HSE06 hybrid DFT run on CsAgCaTe2 (I-4m2, no. 119) finished: calculated energy gap = 2.57 eV
r2SCAN meta-GGA run on BaSr3Sb2O (I4mm, no. 107) finished: formation energy per atom = -1.84 eV per atom
DFT-LDA run on In2Al2N3Sb (Pmm2, no. 25) finished: atomic volume = 17.1 A^3/atom
HSE06 hybrid DFT run on Ga4Al3NAs6 (R3m, no. 160), fixed Ga4Al3NP6 cell finished: calculated energy gap = 0.62 eV
DFT (PBEsol) run on In5AlAs2Sb4 (P3m1, no. 156) finished: formation energy per atom = -0.10 eV per atom
HSE06 hybrid DFT run on Sc2NiAg (P4/mmm, no. 123) finished: compression modulus = 95 GPa
r2SCAN+D3(BJ) run on TaMoRu3Pt3 (P-6m2, no. 187) finished: atomic volume = 14.5 A^3/atom
DFT (PBEsol) run on TiMnIrNi (Pmmm) (remark: not the ground state; doubtful: it relaxed to a cell whose proportions differ from the given one's by over 8%) finished: total magnetic moment per atom = 0.63 μB/atom
EAM (force field) run on Pd5Ag2Cu (I4/mmm, no. 139) (remark: without LO-TO splitting) finished: highest optical phonon frequency at Γ = 217 cm^-1
r2SCAN meta-GGA run on Li3Ba2SrP3 (R32, no. 155) finished: electron effective mass m* = 0.23 m0
DFT (PBEsol) run on AgCuAl2S4 (I-42m, no. 121) finished: compression modulus = 84 GPa
DFT (PBEsol) run on Ru2Ni (P-3m1, no. 164), (0001) biaxial strain, ε = +1.6% (remark: doubtful) finished: E(ε) − E(0) = 12.63 meV/atom